We ran r²SCAN+rVV10 on the reaction O-HfCl3* + tBuOH → O-HfCl2(OtBu)* + HCl (co-reactant's ligand exchange; following O-H* + HfCl4 → O-HfCl3* + HCl; the grafted Hf is bonded to one O and one OH of the surface) on α-cristobalite SiO2(101) with 4.9 single silanols per nm² (1.63 nm² cell) and found that its length of the newly formed Hf-O bond in the product is 1.93 Å.